Calculations on fcc aluminium (no grain boundaries, completely diffuse surface scattering, orientation average) with RPBE + a Boltzmann size-effect model yield a film resistivity ρ at t = 5 nm, T = 295 K of 7.03 μΩ-cm, a film resistivity ρ at t = 10 nm, T = 295 K of 4.93 μΩ-cm, a film resistivity ρ at t = 20 nm, T = 295 K of 3.75 μΩ-cm and a film resistivity ρ at t = 50 nm, T = 295 K of 3.00 μΩ-cm.
Calculations on B3-type GaN with cation-site occupancies of 8.33% Zn and 4.17% Nb (fully relaxed Ga42Zn4Nb2N48 supercell, one special quasi-random structure) with HSE06 on r²SCAN+rVV10 geometries (remark: not checked against measurements) yield a highest occupied level relative to that of the wurtzite phase, aligned at the anions of 0.54 eV and an E_CBM − E_CBM(wurtzite), aligned at the anions of -0.26 eV.
With r2SCAN meta-GGA, we obtain for an In atom (bonded to 5 O; 3.91 Å from the defect) at interstitial H (charge -1; as H on metal; nearest metals Zn at 1.6 Å, Zn at 1.7 Å, Ga at 3.7 Å, In at 3.8 Å and Zn at 3.9 Å) in low-density amorphous structure of InGaZnO4 at 4.75 grams per cubic centimetre (remark: not checked against measurements; a learned potential made the glass; usually not the lowest form at this charge; includes a lasting rearrangement of the glass; without the cell's charged background, about 0.2 eV higher per unit of positive charge; with the core hole its sign may differ) an initial-state In 1s core-level shift (CLS) from the mean In binding energy in the defect-free film of -0.30 eV and an initial-state In 1s core-level shift (CLS) from the same atom's binding energy in the pristine structure of -0.15 eV.
Calculations on a Zn atom (neighbours O at 1.95, 1.99 and 2.00 Å; H at 1.64 and 1.85 Å; nearest metal Zn at 2.80 Å; 1.64 Å from the defect) at an O vacancy holding two H (charge +1; as two H on metals; the missing O was bonded to 1 In and 3 Zn; nearest metals Zn at 1.7 Å, In at 1.9 Å, Zn at 2.2 Å, Zn at 2.7 Å and In at 3.2 Å) in amorphous In-Zn oxide (In:Zn = 1:2) with LAK on r²SCAN geometries (remark: a learned potential made the glass; this form is never the stable one in HSE06) yield a Ns↑ − Ns↓ in the atom's PAW sphere of -0.012 electrons, a p-orbital spin population in the atom's PAW sphere of -0.005 electrons and a d-orbital spin population in the atom's PAW sphere of 0.095 electrons.
Calculations on silicon-site chromium in α-quartz silicon(IV) oxide (lowest-energy configuration for each charge state) with HSE06 hybrid DFT (remark: the supercell may bias an open shell's anisotropy; not checked against measurements) yield a lowest eigenvalue of the elastic dipole tensor in charge state +1, with the Fermi level at the VBM (positive for lattice expansion) of -1.1 eV, a P2 (principal elastic dipole components ordered P1 ≤ P2 ≤ P3, positive = expansive), q = +1, EF = E_VBM of -0.5 eV and a maximum principal elastic dipole, charge +1, EF − E_VBM = 0 (positive for expansion) of 1.3 eV.
Calculations on Al(CH3)I* dissociation to Al(CH3)* + I* at the (110) surface of molybdenum with rev-vdW-DF2 (remark: this method missed its lab check; an adsorbate has partly split; a pose with a barely broken bond is lower; an earlier saddle may be higher; the top lies below the separated reactants or products) yield an ETS − EIS, with the adsorbed reactant as initial state of -0.02 eV.
With r²SCAN+rVV10, we obtain for a freestanding HfO2 membrane with (-101) faces and 8 cation layers, derived from the monoclinic P21/c polymorph (35 Å² surface cell, 1 NH3 added to each of the top and bottom faces) (remark: not checked against measurements; sensitive to the arrangement of H) an interlayer spacing between cation layers 1 and 2 (numbered from the surface with the higher vacuum level) of 1.851 Å, an interlayer spacing between cation layers 2 and 3 (numbered from the surface with the higher vacuum level) of 2.045 Å, an interlayer spacing between cation layers 3 and 4 (numbered from the surface with the higher vacuum level) of 1.969 Å, an interlayer spacing between cation layers 4 and 5 (numbered from the surface with the higher vacuum level) of 1.960 Å, an interlayer spacing between cation layers 5 and 6 (numbered from the surface with the higher vacuum level) of 1.993 Å and an interlayer spacing between cation layers 6 and 7 (numbered from the surface with the higher vacuum level) of 1.957 Å.
Calculations on CH3C(CH)OH* dissociation to CH2C(CH)OH* + H* at the (111) surface of copper with rev-vdW-DF2 yield a dTS(C-H), breaking bond of 1.72 Å, an imaginary frequency of the transition state (magnitude, rigid slab) of 957 cm-1, a q_Bader(ads) at the TS of -0.53 e and a ZPE difference between transition state and initial state of -0.18 eV.
With ωB97M-V//ωB97X-D3(BJ), we obtain for the gas-phase electron-impact dissociative ionization e + NbF5(C2H4) → NbF4(C2H4)⁺ + F + 2e (remark: not checked against measurements) a thermodynamic threshold (T = 0 K) of 12.83 eV.
Calculations on the gas-phase reaction SiMe(OMe)3 + NH3 → SiMe(NH2)(OMe)2 + MeOH with ωB97M-V//PBE0-D3(BJ) (remark: not checked against measurements; the barrier from the reactants' complex may be much higher) yield a ΔH‡ (298 K), one step, relative to separated reactants of 121.9 kJ mol⁻¹, a Gibbs free energy of activation at 298 K and 1 bar (one step, relative to separated reactants) of 174 kJ mol⁻¹, a Gibbs free energy of activation at 500 K and 1 bar (one step, relative to separated reactants) of 207 kJ mol⁻¹ and a Gibbs free energy of activation at 700 K and 1 bar (one step, relative to separated reactants) of 239 kJ mol⁻¹.
With RPBE on rescaled r²SCAN geometries (VASP), we obtain for Ru-site Y at the (111) ISF in elemental ruthenium [#225] (remark: not checked against measurements) an E_seg at the site nearest the fault plane, negative for binding of 0.830 eV and a ΔE_seg (most favorable site near the fault, negative = segregation favored) of -0.104 eV.
With GGA-PBEsol, we obtain for Sb substituted for Si at the (211) twin boundary of C11b-type MoSi2 (one segregated atom for every 0.85 nm² of boundary) (remark: not checked against measurements) a Rice-Wang change in work of separation per solute atom, solute at its most stable site on either fracture surface (negative if embrittling) of -1.80 eV.